According to r2SCAN+rVV10, orthorhombic potassium trifluoroberyllate (KBeF3) in No. 36 (remark: without LO-TO splitting) has a highest zone-center phonon frequency of 941 cm-1.